First-principles data

PBE0-D3(BJ)/SMD//B3LYP-D4 predicts that aqueous scission of the Si-Si bond in SiF2-Si by OH⁻ together with N(CH3)4⁺ on the edge of a 10-atom silicon cage terminated with H, a cluster model of Si (100) (3 extra explicit H2O, [preassociated etchant] = 1 M, associative mechanism) (remark: this method missed its lab check; rough, as its top isn't a saddle) has a maximum Gibbs energy rise from the reactants or any minimum to a later transition state at 25 °C of 40.8 kJ mol⁻¹ and a log₁₀(k_TST/s⁻¹) per bond (25 °C, [preassociated etchant] = 1 M) of 5.6.
DD-r2SCAN gives a Ge atom occupying an Y lattice site neighboring a Si atom occupying an Y lattice site in cubic Y2O3 [Ia-3, No. 206] (ground-state configuration in each charge state) (remark: not checked against measurements) a relaxation volume ΔV_rel of the 0 charge state of -9.1 Å3, a lower bound over defect orientations of the formation energy change per unit tensile biaxial strain in the (001) plane, defect charge 0 of 35 meV/%, a largest (most positive or least negative) strain derivative of the formation energy among defect orientations, (001) biaxial tension, q = 0 of 119 meV/%, a strain derivative of the defect formation energy for uniaxial stress along [110] (tensile strain positive), charge state 0, minimum over defect orientations of 2 meV/% and a strain derivative of the defect formation energy for uniaxial stress along [110] (tensile strain positive), charge state 0, maximum over defect orientations of 76 meV/%.